Task: estimate the DFT (LDA) result for a perovskite superlattice with SrZrO3 and BaZrO3 layered parallel to the (110) plane (1:1 cation layers per repeat, no external stress) (remark: not checked against measurements).
Answer: energy with respect to 0.5 SrZrO3 + 0.5 BaZrO3 in their perovskite phases 56.6 meV per formula unit